Computed values

When a 3-atom Cu cluster on Si(111), with one CH3 on each top Si atom (lowest form found, unreacted with the surface) is calculated with r2SCAN+rVV10 (remark: this method missed its lab check; an atom lies within the surface; may include a change of the surface itself; includes the cost of raising sunken adatoms to the surface), the average adatom–adatom binding energy per atom of the cluster, isolated-adatom reference (positive = attractive) is -0.60 eV and the E_(N−1) + E_1 − E_N (adsorbed clusters and isolated adatom) is -0.32 eV. When a 4-atom Sb cluster on bare TiN(111), ending in Ti (lowest form found, unreacted with the surface) is calculated with RPBE (remark: the same calculation in r2SCAN+rVV10 missed its lab check; the program warned about an electronic state; the slab's magnetism may be an artefact), the average adatom–adatom binding energy per atom of the cluster, isolated-adatom reference (positive = attractive) is 0.03 eV and the E_(N−1) + E_1 − E_N (adsorbed clusters and isolated adatom) is 0.05 eV.